amorphous InGaZnO4 of low density (4.75 g/cm³), In atom (bonded to 4 O; 3.90 Å from the defect) at interstitial H (charge -1; as H on metal; nearest metals Ga at 1.6 Å, Zn at 2.1 Å, Ga at 3.2 Å, Zn at 3.4 Å and In at 3.7 Å) / LAK on r²SCAN geometries (remark: such values missed their lab check, which had only other elements; a learned potential made the glass; usually not the lowest form at this charge) / QCC C_Q for In-115 181 MHz
amorphous In2O3, In atom (bonded to 5 O; 3.88 Å from the defect) at an O vacancy (charge +2; the missing O was bonded to 4 In; nearest metals In at 2.1 Å, In at 2.2 Å, In at 2.9 Å, In at 3.0 Å and In at 3.9 Å) / HSE06 on r²SCAN geometries (remark: such values missed their lab check, which had only other elements; a learned potential made the glass) / QCC C_Q for In-115 -269 MHz
a-InGaZnO (In:Ga:Zn = 4:2:3), In atom (bonded to 6 O; 3.53 Å from the defect) at interstitial H (charge +1; as a hydroxyl; nearest metals Zn at 2.4 Å, In at 2.4 Å, In at 2.7 Å, In at 2.8 Å and In at 3.0 Å) / r2SCAN (remark: such values missed their lab check, which had only other elements; a learned potential made the glass) / QCC C_Q for In-115 -173 MHz / asymmetry η_Q of the quadrupole coupling tensor 0.64
a-InGaZnO (In:Ga:Zn = 4:1:1), In atom (bonded to 5 O; to 6 O without the defect; 1.94 Å from the defect) at an O vacancy (charge 0; the missing O was bonded to 3 In and 1 Zn; nearest metals In at 1.9 Å, In at 2.0 Å, In at 2.4 Å, Zn at 2.7 Å and Ga at 3.6 Å) / LAK on r²SCAN geometries (remark: such values missed their lab check, which had only other elements; a learned potential made the glass; it may ionize in a larger cell) / QCC C_Q for In-115 -146 MHz
a-InGaZnO (In:Ga:Zn = 1:1:2), In atom (bonded to 6 O; 3.69 Å from the defect) at interstitial H (charge +1; as a hydroxyl; nearest metals Ga at 2.4 Å, Zn at 2.6 Å, Zn at 2.8 Å, Ga at 2.8 Å and In at 3.0 Å) / LAK on r²SCAN geometries (remark: such values missed their lab check, which had only other elements; a learned potential made the glass) / QCC C_Q for In-115 106 MHz
amorphous In-Ga-Zn oxide (In:Ga:Zn = 10:1:1), In atom (bonded to 6 O; 2.57 Å from the defect) at interstitial H (charge -1; as a hydroxyl; nearest metals In at 2.6 Å, Ga at 2.7 Å, In at 2.7 Å, In at 3.1 Å and Zn at 3.2 Å) / LAK on r²SCAN geometries (remark: such values missed their lab check, which had only other elements; a learned potential made the glass; metals trap two of the electrons, and in HSE06 such forms are almost never as stable as charge +1; includes a lasting rearrangement of the glass; the sign means little, as η is near 1) / QCC C_Q for In-115 148 MHz
amorphous In-Zn oxide (In:Zn = 1:2), In atom (with a share of the trapped electrons; neighbours O at 2.13, 2.25, 2.28 and 2.32 Å; nearest metal Zn at 2.62 Å; 4.24 Å from the defect) at interstitial H (charge -1; as a hydroxyl; nearest metals Zn at 2.5 Å, Zn at 2.5 Å, Zn at 2.6 Å, Zn at 2.6 Å and In at 2.7 Å) / HSE06 on r²SCAN geometries (remark: such values missed their lab check, which had only other elements; a learned potential made the glass; it may ionize in a larger cell; metals trap two of the electrons, and in HSE06 such forms are almost never as stable as charge +1) / QCC C_Q for In-115 -375 MHz / asymmetry η_Q of the quadrupole coupling tensor 0.21
a-InGaZnO (In:Ga:Zn = 2:1:3), In atom (bonded to 6 O at 2.17 to 2.38 Å), pristine structure from quench run 2 / HSE06 on r²SCAN geometries (remark: such values missed their lab check, which had only other elements; a learned potential made the glass) / QCC C_Q for In-115 138 MHz
indium zinc oxide (amorphous, 1 In per 1 Zn), In atom (bonded to 6 O at 2.09 to 2.52 Å), pristine structure from quench run 2 / HSE06 on r²SCAN geometries (remark: such values missed their lab check, which had only other elements; a learned potential made the glass) / QCC C_Q for In-115 -237 MHz
a-InGaZnO (In:Ga:Zn = 2:1:2), In atom (bonded to 5 O at 2.12 to 2.17 Å), pristine structure from quench run 1 / r2SCAN (remark: such values missed their lab check, which had only other elements; a learned potential made the glass) / QCC C_Q for In-115 180 MHz / asymmetry η_Q of the quadrupole coupling tensor 0.71
a-InGaZnO (In:Ga:Zn = 1:3:6), In atom (bonded to 5 O; 3.77 Å from the defect) at interstitial H (charge -1; as H on metal; nearest metals Zn at 1.7 Å, Zn at 1.7 Å, Ga at 2.6 Å, Zn at 2.7 Å and Ga at 3.0 Å) / LAK on r²SCAN geometries (remark: such values missed their lab check, which had only other elements; a learned potential made the glass; usually not the lowest form at this charge) / QCC C_Q for In-115 261 MHz
a-InGaZnO (In:Ga:Zn = 2:1:1), In atom (bonded to 6 O; 3.76 Å from the defect) at an O vacancy holding one H (charge +1; as H on metal; the missing O was bonded to 1 In, 1 Ga and 1 Zn; nearest metals Zn at 1.7 Å, In at 2.1 Å, Ga at 2.5 Å, Ga at 3.0 Å and Zn at 3.6 Å) / LAK on r²SCAN geometries (remark: such values missed their lab check, which had only other elements; a learned potential made the glass; includes a lasting rearrangement of the glass) / QCC C_Q for In-115 -204 MHz
amorphous In-Ga-Zn oxide (In:Ga:Zn = 3:2:1), In atom (bonded to 5 O at 2.00 to 2.58 Å), defect-free, quenched sample 1 / r2SCAN (remark: such values missed their lab check, which had only other elements; a learned potential made the glass) / QCC C_Q for In-115 -340 MHz / asymmetry η_Q of the quadrupole coupling tensor 0.23
amorphous In-Ga-Zn oxide (In:Ga:Zn = 5:1:3), In atom (bonded to 5 O at 2.02 to 2.36 Å), defect-free, quenched sample 3 / r²SCAN with semicore states (remark: such values missed their lab check, which had only other elements; a learned potential made the glass) / QCC C_Q for In-115 224 MHz
indium gallium oxide (amorphous, 1 In per 2 Ga), In atom (with a share of the trapped electrons; neighbours O at 2.11, 2.17, 2.19, 2.24 and 2.27 Å; nearest metal In at 2.75 Å; 6.0 Å from the defect) at an O vacancy holding one H (charge -1; as H on metal; the missing O was bonded to 4 Ga; nearest metals Ga at 1.7 Å, Ga at 2.0 Å, Ga at 2.2 Å, Ga at 2.2 Å and Ga at 3.3 Å) / LAK on r²SCAN geometries (remark: such values missed their lab check, which had only other elements; a learned potential made the glass; it may ionize in a larger cell; metals trap two of the electrons, and in HSE06 such forms are almost never as stable as charge +1) / QCC C_Q for In-115 183 MHz / asymmetry η_Q of the quadrupole coupling tensor 0.31
amorphous In-Ga oxide (In:Ga = 3:1), In atom (bonded to 5 O; to 6 O without the defect; 2.63 Å from the defect) at interstitial H (charge +1; as a hydroxyl; nearest metals In at 2.6 Å, In at 2.7 Å, In at 2.8 Å, In at 2.9 Å and In at 3.0 Å) / HSE06 on r²SCAN geometries (remark: such values missed their lab check, which had only other elements; a learned potential made the glass; includes a lasting rearrangement of the glass) / QCC C_Q for In-115 235 MHz
amorphous In-Ga oxide (In:Ga = 2:1), In atom (bonded to 5 O at 2.05 to 2.22 Å), defect-free, quenched sample 2 / HSE06 on r²SCAN geometries (remark: such values missed their lab check, which had only other elements; a learned potential made the glass) / QCC C_Q for In-115 -326 MHz
a-InGaZnO (In:Ga:Zn = 2:2:1), In atom (bonded to 6 O at 2.13 to 2.59 Å), pristine structure from quench run 8 / r2SCAN (remark: such values missed their lab check, which had only other elements; a learned potential made the glass) / QCC C_Q for In-115 171 MHz / asymmetry η_Q of the quadrupole coupling tensor 0.15
amorphous In-Zn oxide (In:Zn = 5:1), In atom (bonded to 5 O; to 6 O without the defect; 2.61 Å from the defect) at an O vacancy (charge 0; the missing O was bonded to 3 In and 1 Zn; nearest metals In at 1.8 Å, Zn at 2.4 Å, In at 2.6 Å, In at 2.7 Å and In at 3.0 Å) / HSE06 on r²SCAN geometries (remark: such values missed their lab check, which had only other elements; a learned potential made the glass; it may ionize in a larger cell) / QCC C_Q for In-115 154 MHz
indium zinc oxide (amorphous, 1 In per 3 Zn), In atom (bonded to 6 O at 2.13 to 2.25 Å), pristine structure from quench run 1 / r²SCAN with semicore states (remark: such values missed their lab check, which had only other elements; a learned potential made the glass) / QCC C_Q for In-115 -71 MHz
a-InGaZnO (In:Ga:Zn = 1:3:2), In atom (bonded to 5 O; 3.80 Å from the defect) at an O vacancy holding one H (charge +1; as H on metal; the missing O was bonded to 2 In, 1 Ga and 1 Zn; nearest metals Ga at 1.7 Å, In at 2.1 Å, In at 2.6 Å, Zn at 2.6 Å and Ga at 3.7 Å) / r2SCAN (remark: such values missed their lab check, which had only other elements; a learned potential made the glass; the sign means little, as η is near 1) / QCC C_Q for In-115 -258 MHz / asymmetry η_Q of the quadrupole coupling tensor 0.97